Calculated properties

When orthorhombic MgSc₂Te₄ in Ama2 is calculated with PBEsol, the cell volume per atom is 35.2 Å^3/atom.
When hexagonal BaGe₃O₄ in P6̄2c (+1.6% biaxial strain in the (10-10) plane) is calculated with evGW@r2SCAN, the theoretical band-gap energy is 3.82 eV.
We ran r2SCAN on rhombohedral Zr₅N₄ in R3̄m and found that its crystallographic density D_x is 7.030 g/cm^3, its average nearest-neighbor distance is 2.277 Å, its a-axis length is 3.242 Å and its first-shell ⟨d⟩ at the Zr site is 2.292 Å.
We ran PBEsol on cubic Ir₇Hg in Fm3̄m (-1.5% biaxial strain in the (111) plane) and found that its 589 nm reflectivity is 76.28 %, its index of refraction n for 589 nm light is 2.371, its k at 589 nm is 5.351, its index of refraction n for 193 nm light is 1.196 and its k at 193 nm is 1.847.